DFT results

When the CaAg2S2(11-20) surface in P-3m1 (8.3 Å thick) is calculated with TM, the CBM depth below vacuum is 3.7 eV.
We ran HISS on the (100) surface of BeHg2Te3 in Cmc21 (6.5 Å film) and found that its CBM depth below vacuum is 3.5 eV.